Computed values

PET-OMat-S (machine-learned potential) gives the (010) face of MoIr2 in #63 (slab thickness = 14.3 Å) a surface energy γ of 3.0 J/m2. PBEsol predicts that the (110) surface of HfTi4MoN6 in C2/m (8.6 Å film) has a surface energy γ of 2.3 J/m2. LDA gives the (110) face of Zr3In2Al in #123 (slab thickness = 6.5 Å) (remark: doubtful: it includes the strain energy of another functional's geometry) a surface energy γ of 1.7 J/m2. r2SCAN+D3(BJ)-ATM gives the (100) face of MgCu5 in #12 (slab thickness = 11.6 Å) (remark: doubtful: it includes the strain energy of another functional's geometry) a surface energy γ of 2.0 J/m2. r2SCAN+SOC predicts that the (110) face of WSb2S in #12 (slab thickness = 15.6 Å) (remark: doubtful: it includes the strain energy of another functional's geometry) has a surface energy γ of 0.9 J/m2. r2SCAN predicts that the (100) surface of ScRuNiSi2 in I-4m2 (9.6 Å film) has a surface energy γ of 2.2 J/m2. PET-OMAD-S (machine-learned potential) predicts that the (100) face of YIrZn in #63 (slab thickness = 8.3 Å) has a surface energy γ of 1.5 J/m2. GAM predicts that the (100) surface of Cs2CaCl2I2 in I4/mmm (10.8 Å film) (remark: doubtful: it includes the strain energy of another functional's geometry) has a surface energy γ of 0.2 J/m2. BEEF-vdW gives the (010) surface of Cd4ZnSe2Te3 in Imm2 (4.4 Å film) (remark: doubtful: it includes the strain energy of another functional's geometry) a surface energy γ of 0.2 J/m2. r2SCAN predicts that the (001) face of Y2HfN3 in #139 (slab thickness = 14.1 Å) has a surface energy γ of 1.0 J/m2. r2SCAN predicts that the (100) face of Hf4TiN5 in #87 (slab thickness = 3.5 Å) has a surface energy γ of 2.0 J/m2. PBEsol gives the (001) face of Pb2RuBiO6 in #14 (slab thickness = 12.5 Å) (remark: not the ground state) a surface energy γ of 0.6 J/m2. r2SCAN gives the (10-11) face of AlB2-type YB2 (slab thickness = 15.9 Å) a surface energy γ of 1.8 J/m2. AM05 gives the (010) face of GaAl4PAs4 in #44 (slab thickness = 10.0 Å) (remark: doubtful: it includes the strain energy of another functional's geometry) a surface energy γ of 0.8 J/m2. WC predicts that the (101) face of MnAl in #123 (slab thickness = 12.8 Å) (remark: doubtful: it includes the strain energy of another functional's geometry) has a surface energy γ of 2.0 J/m2. HSE06 predicts that the (100) face of TaNb2W2Mo in #65 (slab thickness = 9.6 Å) (remark: doubtful: it includes the strain energy of another functional's geometry) has a surface energy γ of 3.6 J/m2. r2SCAN gives the (11-20) face of Ca2NCl in #194 (slab thickness = 9.0 Å) a surface energy γ of 1.0 J/m2. SevenNet-l3i5 (machine-learned potential) gives the (001) surface of Sr4RhPt in C2/c (11.1 Å film) a surface energy γ of 0.3 J/m2. PET-OMat-S (machine-learned potential) gives the (001) surface of Co4AgSe8 in F-43m (14.9 Å film) a surface energy γ of 0.3 J/m2. vdW-DF-cx gives the (001) face of In2HfO5 in #63 (slab thickness = 16.1 Å) (remark: doubtful: it includes the strain energy of another functional's geometry) a surface energy γ of 1.2 J/m2. optPBE-vdW gives the (10-10) face of TiPd2In in #194 (slab thickness = 11.4 Å) (remark: doubtful: it includes the strain energy of another functional's geometry) a surface energy γ of 1.6 J/m2. MACE-MPA-0 (machine-learned potential) predicts that the (100) surface of FeNi6 in I4/mmm (4.9 Å film) has a surface energy γ of 2.6 J/m2. HSE06 predicts that the (001) face of Ca4Ir in #141 (slab thickness = 4.0 Å) (remark: doubtful: it includes the strain energy of another functional's geometry) has a surface energy γ of 0.4 J/m2. EAM (force field) predicts that the (100) face of Pt3Cu4 in #12 (slab thickness = 10.4 Å) has a surface energy γ of 2.3 J/m2. r2SCAN gives the (100) face of Hf2CN in #129 (slab thickness = 8.0 Å) a surface energy γ of 3.5 J/m2. r2SCAN gives the (11-20) surface of Ir3Zn in P-6m2 (4.1 Å film) (remark: doubtful: it includes the strain energy of another functional's geometry) a surface energy γ of 2.6 J/m2. MACE-MPA-0 (machine-learned potential) gives the (010) surface of AgCu5 in Amm2 (3.9 Å film) a surface energy γ of 1.3 J/m2. EAM (force field) predicts that the (001) face of Ta2W in #139 (slab thickness = 19.5 Å) has a surface energy γ of 2.5 J/m2. r2SCAN gives the (11-20) face of UCuGe in #187 (slab thickness = 6.1 Å) a surface energy γ of 1.5 J/m2. PET-MAD-S 1.6 (machine-learned potential) gives the (100) face of Sr2Pt2Pd2P3 in #119 (slab thickness = 6.3 Å) a surface energy γ of 1.2 J/m2. HSE06 predicts that the (11-20) face of Ca2NH in #166 (slab thickness = 3.5 Å) has a surface energy γ of 1.0 J/m2. PET-OMAD-S (machine-learned potential) predicts that the (110) surface of AgCu6 in Immm (8.4 Å film) has a surface energy γ of 1.5 J/m2.